Computed values

When BaMnRhP₂ (I-4m2) is calculated with LDA, the density of states N(E) averaged over approximately EF ± 0.4 eV is 0.582 states/eV per atom.
We ran PBEsol on V3Fe2 (P4/mmm) and found that its density of states N(E) averaged over approximately EF ± 0.2 eV is 1.212 states/eV per atom, its VRH shear modulus G is 67.90 GPa, its polycrystalline Young's modulus (Hill) is 185.6 GPa, its elastic constant C11 is 315.5 GPa, its elastic constant C12 is 206.3 GPa and its elastic constant C13 is 177.8 GPa.